Calculated properties

LDA run on MgAu14Al (P4/mmm), neutral Au vacancy (site 5 of 5), 32-atom cell, from the pure elements (remark: doubtful: it includes the strain energy of another functional's geometry) finished: defect formation energy = 1.4 eV
PBEsol run on InAlAsSb (P-4m2), neutral Sb-on-Al antisite, 32-atom cell (remark: doubtful) finished: net spin moment of the cell = 0.363 μB, largest spin moment on one atom = 0.048 μB
PET-OMat-S (machine-learned potential) run on rhombohedral Hf₃Zr₂V₃N₈ (R3m, rhombohedral) finished: shear modulus (Hill average) = 129.1 GPa, Young's modulus (Hill average) = 326.2 GPa, elastic constant C11 = 384.4 GPa, elastic constant C12 = 143.2 GPa, elastic constant C13 = 159.1 GPa, elastic constant C33 = 380.1 GPa
rev-vdW-DF2 run on monoclinic CuSnS₃ (P2₁/m, monoclinic) finished: density of states within about 0.4 eV of the Fermi level = 0.328 states/eV per atom
PBEsol run on NbTe4 (C2/c), Hf substituting for Nb, 1 in 6 finished: lattice constant a = 9.203 Å, lattice constant b = 9.217 Å, lattice constant c = 6.806 Å, mean distance from the doped site to its 8 nearest neighbours = 2.924 Å, change in volume per atom = 0.773 %
HSE06 run on HfSn₄S₉Se, point defect Se_S⁰ (site 3 of 9) in a sheet, 30-atom supercell finished: ionization potential = 6.8 eV
r2SCAN+rVV10 run on CeNi9Si2 (I41/amd), neutral Ni-on-Si antisite, 24-atom cell finished: density of states within about 0.4 eV of the Fermi level = 1.296 states/eV per atom
LDA run on rhombohedral Zr₆Fe₇ (R3̄m, rhombohedral) finished: calculated band gap = 0.0 eV
r2SCAN+rVV10 run on rhombohedral BaB₂PbO₆ (R3̄, rhombohedral), point defect S_O, substituted fraction x = 1/24 finished: calculated gap between filled and empty levels = 2.233 eV
HSE06+D3 run on monoclinic ordered HfS₁.₅Te₀.₅ (C2/m, monoclinic) finished: calculated smallest direct gap = 0.690 eV
r2SCAN run on L10 NiFe, point defect Re_Ni, dopant: Re, 12.5% (remark: doubtful) finished: density of states within about 0.4 eV of the Fermi level = 0.685 states/eV per atom, spin polarisation near the Fermi level = -34.46 %, net spin moment of the cell = 24.35 μB, largest spin moment on one atom = 2.783 μB
r2SCAN run on tetragonal RuPtAl₂ (P4/mmm, tetragonal) finished: density of states within about 0.4 eV of the Fermi level = 0.169 states/eV per atom